Within r²SCAN+D3(BJ)-ATM, a (010)-oriented monoclinic RuPSe surface (P21/c, monoclinic) (11.8 Å film) is found to have a surface energy of 1.47 J/m².
a (010)-oriented monoclinic Ba4SbBr5 surface (C2/m, monoclinic) (9.8 Å film) was studied in PBEsol+D3(BJ) (remark: doubtful: it includes the strain energy of another functional's geometry), where its surface energy equals 0.51 J/m².
a (100)-oriented tetragonal MgZn2SSe2 surface (I-4m2, tetragonal) (4.0 Å film) was studied in DFT-LDA (remark: doubtful: it includes the strain energy of another functional's geometry), where its surface energy equals 0.46 J/m².
Within HSE, a (110)-oriented orthorhombic Ag2BiSbSe4 surface (Imma, orthorhombic) (5.7 Å film) is found to have a surface energy of 0.10 J/m².